Computed values

Cu3VO6 (Cmc21) by r2SCAN+U+rVV10 → E_f -1.2 eV/atom
Rb2PdP2 (Cmcm) by HSE → calculated energy gap 1.8 eV
ZnMnF6 (R-3) by r²SCAN → B_0 36 GPa
ScInTe3 (Cmc21) by HSE → HSE06 band gap of the free-standing monolayer 1.15 eV
Zn2GaVN4 (I-4) by r²SCAN → cell volume per atom 11 Å³ per atom
BaCuSi (P63/mmc) by r²SCAN → ρ_calc 5.04 g/cm³, energy above the lowest-energy combination of other phases 70 meV per atom, cohesive energy (E_coh) 3.84 eV/atom, Fermi-level density of states 0.66 per eV per atom
Hf4SiC2 (Cmcm) by GGA-PBEsol → E_f -0.9 eV/atom
Ag2CdGeS4 (Pmn21) by r²SCAN → ρ_calc 4.78 g/cm³, energy above the lowest-energy combination of other phases -10 meV per atom, cohesive energy (E_coh) 3.26 eV/atom [experiment: density = 4.8334 g/cm³ (orthorhombic, Pmn2_1, X-ray density)]
chalcopyrite CuAlSe2(1 1 0) by RPBE → H adsorption energy (RPBE) 0.57 eV
CrF3(01-12) (R-3c) by r2SCAN+U → ionization energy 8.3 eV
NbSn(20-21) (P6_3/mmc) by r²SCAN (remark: perhaps lowered by a distortion) → surface energy per unit area 0.7 J/m2
In6S7 (P21/m) by DD-RSH-CAM with spin-orbit coupling → calculated DD-RSH-CAM minimum direct gap minus fundamental gap 0.00 eV
Cd2AsCl2 (P2_1/c) by r2SCAN+rVV10 → B_0 40 GPa
Cu2SiTe2Se (Cmc2_1) by HSE → calculated minimum direct energy gap 1.21 eV
ordered MgSiAs1.5P0.5 (C2), Ir_Si center by the study of a defect (r2SCAN, against HSE06's band edges) → E_f(defect) at E_F = (E_V + E_C)/2 for the most favorable chemical potentials 3.52 eV, mid-gap defect formation energy minimised over sites and allowed chemical potentials 3.52 eV
ordered GaSe0.75S0.25(0001) (P6_3mc) by r2SCAN+rVV10 (remark: from the mean of two unlike faces) → electron affinity χ from a semilocal functional 3.96 eV, ionization potential (semilocal DFT) 5.31 eV
Al4TiO8 (C2/m) by r²SCAN → E_f -3.3 eV/atom
Cu2MgSnTe4 (I-42m) by the study of doping limits (r2SCAN+rVV10, against HSE06's band edges) → n-type doping limit below the CBM 0.50 eV, VBM-referenced Fermi energy at the hole-doping limit -0.02 eV
Th5As4Se (Immm) by r2SCAN+rVV10 → cell volume per atom 27 Å³ per atom
MgRu15C64O64 (C2/m) by HSE → calculated energy gap including spin-orbit interaction 1.85 eV
Sc3Zr2N5 (C2/m) by r²SCAN → cell volume per atom 12 Å³ per atom
ordered Ge0.5Si0.5S2 (I-4), start: r²SCAN by G0W0 from r2SCAN → lowest direct QP gap from one-shot GW starting from r2SCAN 4.44 eV, G₀W₀/r²SCAN gap difference E_g(direct) − E_g(fundamental) 0.18 eV
LaRuGa3 (Pm-3m) by r2SCAN+rVV10 → modulus of rigidity 59 GPa, Young modulus 150 GPa
C2N2Se (Cmce), As_Se center by r2SCAN+rVV10, against HSE06's band edges → depth of the defect's deepest level from the nearer band edge 2.08 eV, defect donor level below the conduction band edge 4.53 eV, acceptor CTL w.r.t. VBM 2.75 eV, classical capture barrier 5.65 eV, E_peak of the acceptor emission 2.48 eV